First-principles data

Calculations on N2H8AtCl (space group F-43m) (at 6 GPa) with DD-RSH-CAM yield a theoretical energy band gap of 6.56 eV.
Calculations on Al3GaPAs3 (space group Amm2) (biaxially strained by +3% in the (001) plane) with DFT (LDA) yield a theoretical energy band gap of 0.77 eV.
Calculations on Al3MoSc2 (space group R-3m) with HSEsol+SOC yield a theoretical energy band gap of 0.00 eV.
With r2SCAN0, we obtain for Zn3MgSe2Te2 (space group P3m1) (at a pressure of 6 GPa) a theoretical energy band gap of 2.92 eV.